Simulation summary

crystal & space group & theory & formation energy per atom [eV per atom] \\
\hline
InScY$_4$Sb$_6$ & No. 8 & r²SCAN & -0.88 \\
Ag$_2$CuZn & No. 99 & OFR2 & -0.01 \\
Ga2SbTe4 & I4/m & GAM & -0.13 \\
ZrAuGa & No. 186 & GGA-PBEsol & -0.68 \\